DFT results

## rhombohedral Nb7Pt (R-3m)
HSE03 results
density of states within about 0.4 eV of the Fermi level: 0.670 states/eV per atom

## monoclinic TaAlB (C2/c), Ga_B, 1/10 substitution
MS0 results
density of states within about 0.4 eV of the Fermi level: 0.343 states/eV per atom

## rhombohedral UCo3 (R-3m)
PBEsol+SOC results
density of states within about 0.4 eV of the Fermi level: 1.709 states/eV per atom

## monoclinic BaSr2Mg (C2/m), Cd_Mg, 1/8 substitution
WC results
density of states within about 0.4 eV of the Fermi level: 1.006 states/eV per atom

## tetragonal Mg3Sc4Al (P4/mmm), Al_Mg (q = 0) (14-fold site), simulation box of 32 atoms
DFT (r2SCAN) results
density of states within about 0.4 eV of the Fermi level: 0.791 states/eV per atom

## TiNbNi2Si4 (P4mm)
hybrid DFT (HSE06) results
density of states within about 0.4 eV of the Fermi level: 0.492 states/eV per atom

## tetragonal Au3Cu2Ge (P4/mmm)
HISS results
density of states within about 0.4 eV of the Fermi level: 0.266 states/eV per atom

## orthorhombic Hf5IrGa2 (Fmmm), Zr_Hf (6-fold site), 1/20 substitution
MS-B86bl results
density of states within about 0.4 eV of the Fermi level: 1.000 states/eV per atom

## tetragonal LaAu2ZnGa (I-4m2)
hybrid DFT (HSE06) results
density of states within about 0.4 eV of the Fermi level: 0.507 states/eV per atom

## rhombohedral Ca3Mg8La (R3m), Mg_La (q = 0), simulation box of 48 atoms
v2-sregTM results
density of states within about 0.4 eV of the Fermi level: 0.717 states/eV per atom

## Ti2Co3Pt3 (R-3m)
optB88-vdW results
density of states within about 0.4 eV of the Fermi level: 0.794 states/eV per atom
spin polarisation near the Fermi level: -52.04 %
largest spin moment on one atom: 1.078 μB

## NiAg4Al5 (Pm)
hybrid DFT (HSE06) results
density of states within about 0.4 eV of the Fermi level: 0.207 states/eV per atom